DFT results

When the reaction Ru(CO)3(tmm·H)* + H2 → Ru(CO)2(tmm·H)(H2)* + CO on methylated amorphous SiO2 (a model of SiOCH), with 2.8 Si-CH3 and 1.4 OH per nm², carrying the product of O-H* + Ru(tmm)(CO)3 → O-Ru(CO)3(tmm·H)* (supercell area of 1.45 nm²) is calculated with optB88-vdW//r2SCAN+rVV10 (remark: not checked against measurements; one patch of a glass that a learned potential made; the precursor's own reaction is doubtful; the slab may have a lower form), the reaction energy with the products still adsorbed, referenced to the separated reactants is 0.98 eV, the reaction energy between isolated reactants and isolated products is 1.20 eV and the E_des of the gaseous product is 0.22 eV.
When the aqueous reaction H3PO4 + Zn(OH)(OIn(OH)2(H2O))(H2O)2 → P(O)(OH)2(OIn(OH)2(H2O)) + Zn(OH)2(H2O)2 (undissociated molecules at 1 mol/L in pure water, no explicit solvent) is calculated with DLPNO-CCSD(T)/CBS//B3LYP-D4 plus ωB97M-V/SMD solvation (remark: checked against only a few measurements), the ΔG at 25 °C is 11.3 kJ mol⁻¹.
When the gas-phase dissociative ionization e⁻ + CF3C≡CH → CF3CC + H⁺ + 2 e⁻ (parent molecule: 3,3,3-trifluoropropyne) is calculated with CCSD(T)//ωB97X-D3(BJ), the thermochemical onset at 0 K is 19.36 eV.
When an O atom (neighbours In at 1.99 Å (which has 5 O), In at 2.06 Å (6 O), In at 2.11 Å (6 O)) in amorphous In2O3 (defect-free, quenched sample 3, 1 eV broadening, energy scale calibrated to ZnO's measured peak) is calculated with r2SCAN with half a core hole (remark: not checked against measurements; a learned potential made the glass), the O K-edge σ_abs at peak 1 of 5 is 0.98 Mb, the O K-edge XAS intensity at the top of peak 2 of 5 (as a cross section) is 0.75 Mb, the O K-edge XAS peak height (absolute cross section, 3rd of 5 peaks) is 0.96 Mb, the absolute height of the 4th of 5 oxygen K-edge XAS peaks is 0.91 Mb and the absolute height of the 5th of 5 oxygen K-edge XAS peaks is 0.46 Mb.
We ran HSE06 on r2SCAN+rVV10 geometries on an unsupported 4-cation-layer (011) slab cleaved from ferroelectric o-HfO2 (Pca21) (P along [001], double-sided H2O adsorption (3 per face) with 1 H⁺ removed at P+ and re-adsorbed at P−, all per 37 Å² cell) (remark: not checked against measurements; some molecules are loosely bound and turn easily; sensitive to the arrangement of H; the k-mesh can miss a band edge) and found that its electron affinity from the bulk CBM at the positive polar surface is 1.22 eV and its electron affinity E_vac − E_C (bulk E_C, surface with negative bound polarization charge) is 1.31 eV.
We ran RPBE + transition-state theory with r2SCAN vibrations on the Al vacancy on Al/Cu-terminated D513 Cu2Al3(10-10) (ideal cut, lowest-energy termination) (remark: the same calculation in r2SCAN missed its lab check on pure metals' adatoms; its lowest form is Cu vacancy plus Cu on Al's site; a lower form of the defect may exist; this ideal face wouldn't be stable in equilibrium) and found that its lg D_defect (D in cm²/s, 300 °C, along [010]) is -10.7, its log₁₀ δD (surface mass transport, cm³/s, 100 °C, along [010], stoichiometric) is -27.8, its log₁₀ δD (surface mass transport, cm³/s, 300 °C, along [010], stoichiometric) is -21.4 and its log₁₀ δD (surface mass transport, cm³/s, 400 °C, along [010], stoichiometric) is -19.7.
When a proton bound to O at the head-to-tail 90° domain wall on (101) in tetragonal PbTiO3 (defect of charge +1 located at (0.5, 0.5, 0) in the paraelectric parent cell, one per 89 Å² of wall area) is calculated with r2SCAN on r2SCAN+rVV10 geometries (remark: not checked against measurements; the periodic cell distorts the wall's potential step; uncorrected for its images' field, which can attract the wall; a lower bound), the maximum cumulative energy rise as the domain wall passes the defect, easier direction is 0.182 eV and the highest overall energy barrier for domain-wall motion past the defect in the harder direction is 0.212 eV.
When the N_O defect in a-Ga-Zn-O (Ga/Zn = 1/5) (averaged over sites) is calculated with HISS (remark: a learned potential made the glass; not checked against measurements, and a related check on crystals missed; a single hole may be bound too weakly), the correlation energy U including structural relaxation is 0.62 eV.
We ran r2SCAN+rVV10 on a rearranged form of amorphous Si3N4 with NH2 and NH, after adsorbing 6.9 HF per nm² (1.16 nm² cell) (remark: a rebuilt layer, which a real surface needn't reach; from a provisional projection; one patch of a glass that a learned potential made) and found that its avg. ICOHP (Si–N back bonds, intact), before modification, surface Si binding 1 added F is -8.25 eV and its ICOHP_avg,after of retained Si–N back bonds for surface Si coordinated by 1 added F is -8.51 eV.
When a Zn atom (bonded to 4 O; 3.96 Å from the defect) at an O vacancy holding two H (charge 0; as two H on metals; the missing O was bonded to 2 In and 1 Ga; nearest metals Ga at 1.7 Å, In at 2.0 Å, In at 2.4 Å, Ga at 3.3 Å and Zn at 3.8 Å) in amorphous InGaZnO4 of low density (4.75 g/cm³) is calculated with r2SCAN (remark: such values missed their lab check; a learned potential made the glass), the ⁶⁷Zn quadrupole coupling constant (C_Q) is -18.0 MHz and the asymmetry parameter of the nuclear quadrupole interaction is 0.34.
We ran HSE06 on nitrogen vacancy near the Si3N4/Si(001) interface (0.2 Å deep in the a-Si3N4 layer measured from interface 2, bonded to 3 Si) (remark: one site in one model) and found that its total spin magnetization in charge state 0 is 1 Bohr magnetons, its nearest Si–Si spacing across the vacancy for q = 0 is 2.49 Å and its largest Hirshfeld-projected spin on any one atom, an Si atom, charge state 0 is 0.37 Bohr magnetons.
We ran PBEsol on substitutional In on the Mo site at an edge dislocation with a ⟨100⟩ Burgers vector in Mo [Im-3m, #229] (⟨100⟩(011) slip system, dislocation line along ⟨011⟩, one defect every 8.9 Å along the dislocation) (remark: the same calculation in r2SCAN missed its lab check in other metals) and found that its defect–dislocation binding energy, positive for attraction is 1.46 eV.